Calculated properties

We ran PBEsol (partly with r²SCAN force constants) + T-matrix and Boltzmann transport on Mn on C's site in 4H-SiC in P63mc (4H polytype, quasi-cubic (k) C site, charge +2, 3 unpaired electrons, Mn relaxed off the site, like an interstitial beside a vacancy, no free-carrier scattering, 1e20 defects/cm³, averaged over directions) (remark: the same calculation in r2SCAN missed its lab check on dopants that give free carriers; the defect's scattering is probably a little low; leaves out scattering by the defect's spin or reorientation; from a small supercell, whose images affect the defect strongly) and found that its lattice thermal conductivity at 200 K is 197 W/(m K), its lattice thermal conductivity at 400 K is 97.8 W/(m K) and its lattice thermal conductivity at 600 K is 71.0 W/(m K).